First-principles data

With PBE, we obtain for ordered Hg0.25Cd0.75S0.75Se0.25 (P3m1) a compression modulus of 50 GPa.
Calculations on VNa3O4 (I-42m) (using the Ag3VO4 cell parameters) with PBEsol yield a computed energy band gap of 3.94 eV.
Calculations on Cu2AsBr (P3m1) (+1.5% axial strain in the [11-20] direction) with SevenNet-0 (machine-learned potential) yield a volume of 20.6 Å3/atom.
Calculations on Sr2SO5 (C2/m) with PBEsol yield a lowest zone-centre optic mode frequency (negative when imaginary) of 29.94 cm-1.
With SevenNet-l3i5 (machine-learned potential), we obtain for Sn2NiCoCu4 (Amm2) a volume of 13.7 Å3/atom.
Calculations on InGa2AlSb4 (R3m) with MACE-MPA-0 (machine-learned potential) yield a compression modulus of 47 GPa.
Calculations on BiHg2K2Sb (P-6m2) with PBEsol yield a volume of 35.1 Å3/atom.
Calculations on Ti3NbO8 (Immm) with PBE (remark: doubtful) yield a DOS within ~0.4 eV of E_F of 0.357 states/eV per atom.